Calculated properties

r2SCAN+rVV10 run on triclinic Ag5TiS4 (space group P-1, No. 2) (remark: the magnetic order is undecided) finished: maximum magnetic moment on an individual atom = 0.47 μ_B, μ_0M = 0.03 T, abs(P(E_F)) = 99 %, lowest energy among non-FM spin configurations, referenced to FM = 0.0 meV per magnetic atom
r2SCAN run on monoclinic Sm4EuNi3C (space group P2_1/m, No. 11) finished: formation enthalpy = -0.20 eV atom⁻¹
r2SCAN+U run on SrFe2SiO5 (space group P21/c) finished: total magnetic moment per atom = 0.00 μB per atom
r2SCAN run on orthorhombic CoRhGe (space group Cmcm, No. 63) finished: formation enthalpy = -0.26 eV atom⁻¹
r2SCAN run on monoclinic Dy2MoO5 (space group C2/m, No. 12) (remark: 4f moments left out) finished: total magnetic moment per atom = 0.00 μB per atom
r2SCAN run on monoclinic Al3O4 (space group C2/c, No. 15) finished: volume per atom = 9.4 Å³/atom
r2SCAN+DMFT at 600 K with a fixed double counting, paramagnetic run on orthorhombic CrNiSi (space group Pnma, No. 62), double counting: fixed, bands: r2scan, kelvin: 600 finished: PM-state E_gap (DMFT) = 0.0 eV, maximum single-axis long-lived local moment of the paramagnetic phase from DMFT = 2.10 μ_B, largest DMFT instantaneous local moment m_inst along the spin quantisation axis = 2.81 μ_B
r2SCAN with independent particles and HSE06's gap run on trigonal ZrIBr (space group P31m, No. 157), gap: HSE06, wavelength: 589, thickness: 500 finished: spread of the absorption onset energy E_onset between polarisations = 0.01 eV, absorption coefficient at 589 nm = 3.73 per μm, photovoltaic efficiency limit for an absorber thickness of 500 nm = 19.5 %, ε_∞ (IPA) = 7.32